Calculated properties

## Ca/Zr co-substituted GaN in the layered hexagonal phase, kept flat, with cation-site fractions of 8.33% and 8.33%, respectively, clamped to the wurtzite phase's (0001) plane at -2% biaxial strain, one quasi-random Ga40Ca4Zr4N48 cell
GGA-PBEsol results
remark: the same calculation in HSE06 missed its lab check
calculated band gap (counting any defect levels): 1.5 eV

## a bilayer of GaSe-type Ga2SSe (Se-Ga-Ga-S from the bottom) on ZrS2 in AbC AbbA stacking, sites lettered from the bottom, anions in capitals, strained to a common lattice
rev-vdW-DF2 with spin-orbit coupling results
remark: not checked against measurements
calculated band gap: 0.6 eV

## wz-AlN:Mg,Ti with 16.7% Mg and 16.7% Ti as percentages of all cation sites, (0001) film at +1% biaxial strain, one quasi-random Al32Mg8Ti8N48 cell, uniform polarization reversal through the layered hexagonal structure
HSE06 on r2SCAN+rVV10 geometries results
calculated band gap (at the transition state): 1.4 eV

## antipolar Pbca phase of ZrO2 with uncompensated oxygen vacancies at 1.56% of the oxygen sites, clamped to the polar phase's (111) plane at +2% biaxial strain, in its own lowest orientation, Zr32O63 cell
HSE06 on r2SCAN+rVV10 geometries results
remark: not checked against measurements
calculated band gap (counting any defect levels): 2.1 eV

## antipolar Pbca phase of ZrO2 with uncompensated oxygen vacancies at 3.12% of the oxygen sites, clamped to the polar phase's (111) plane at -2% biaxial strain, in its own lowest orientation, Zr32O62 cell
HSE06 on r2SCAN+rVV10 geometries results
remark: not checked against measurements
calculated band gap (counting any defect levels): 1.9 eV

## a bilayer of WSiGeN4 (N-Ge-N-W-N-Si-N from the bottom) on WSiGeN4 (N-Si-N-W-N-Ge-N from the bottom) in AbBcBbA BcCaCcB stacking, sites lettered from the bottom, anions in capitals
HSE06 on r2SCAN+rVV10 geometries results
remark: not checked against measurements
calculated band gap: 2.1 eV

## Mg/Hf co-substituted AlN in the layered hexagonal phase, kept flat, with cation-site fractions of 8.33% and 8.33%, respectively, clamped to the wurtzite phase's (0001) plane at +1% biaxial strain, one quasi-random Al40Mg4Hf4N48 cell
r²SCAN results
remark: the same calculation in HSE06 missed its lab check
calculated band gap (counting any defect levels): 2.4 eV

## wz-Al0.67Sc0.33N:Ca,Hf with 8.33% Ca and 8.33% Hf as percentages of all cation sites, stress-free, one quasi-random Al24Sc16Hf4Ca4N48 cell
HSE06 on r2SCAN+rVV10 geometries results
remark: this method missed its lab check
calculated band gap (counting any defect levels): 3.3 eV

## wz-GaN:Be,Ti with 8.33% Be and 8.33% Ti as percentages of all cation sites, stress-free, one quasi-random Ga40Be4Ti4N48 cell
HSE06 on r2SCAN+rVV10 geometries results
remark: this method missed its lab check
calculated band gap (counting any defect levels): 2.9 eV

## polar o-phase of Hf0.5Zr0.5O2 (Pca2₁), clamped to the polar phase's (011) plane at +2% biaxial strain, in its own lowest orientation, one quasi-random Hf16Zr16O64 cell
r2SCAN+rVV10 results
remark: not checked against measurements
calculated band gap: 4.5 eV

## wz-Al0.75Sc0.25N with Si and compensating vacancies on 6.25% and 2.08% of the cation lattice sites, respectively, (0001) film at +2% biaxial strain, one quasi-random Al32Sc12Si3N48 cell, uniform polarization reversal through the layered hexagonal structure
HSE06 on r2SCAN+rVV10 geometries results
calculated band gap (at the transition state): 3.0 eV

## polar orthorhombic (Pca2_1) Hf0.5Zr0.5O2, La on 6.25% of cation sites, Gd on 6.25% of cation sites, compensating O vacancies on 3.12% of O sites, stress-free, one quasi-random Hf14Zr14La2Gd2O62 cell, lowest unconstrained path found for polarization reversal in 32 formula units
HSE06 on r2SCAN+rVV10 geometries results
remark: 4f levels left out
calculated band gap (at the transition state): 5.2 eV